We ran r2SCAN+SOC on Sn4Cd2Te5S in Cmmm (remark: doubtful: the cell and its end members may not have kept one structure) and found that its excess enthalpy over a mechanical mixture of I4/mmm Sn2CdS3 and I4/mmm Sn2CdTe3 is 20.48 meV atom⁻¹.

We ran r2SCAN+rVV10+SOC on Ba4BiTeO in P21/m and found that its D(E) averaged from about 0.4 eV below to about 0.4 eV above E_F is 0.662 states/eV per atom.

We ran vdW-DF2 on a neutral Rh-on-Na antisite in NaRhSe2 in R-3m (28-atom cell, from the pure elements) (remark: doubtful: it includes the strain energy of another functional's geometry) and found that its defect formation enthalpy ΔH_f is 2.64 eV.

We ran DFT (r2SCAN) on Mg2Rh(010) surface in Cmcm (13.6 Å film) and found that its D(E) averaged from about 0.2 eV below to about 0.2 eV above E_F is 0.296 states/eV per atom.